{"compound": "monoclinic IrPtGe₂", "space_group": "P2₁/m, #11", "system": "(001) facet, t_film = 18.6 Å", "method": "r2SCAN", "mean NN distance [angstrom]": 2.474, "vertical distance between the film's topmost and bottommost nuclei [angstrom]": 17.45, "smallest interatomic separation [angstrom]": 2.433}